Calculated properties

Compound, Symmetry, Functional, Result
Mg3In13, P4/mmm, r2SCAN, N(EF) 0.38 per eV per atom
orthorhombic Pd5Al3, Pbam, r2SCAN, incompressibility 175 GPa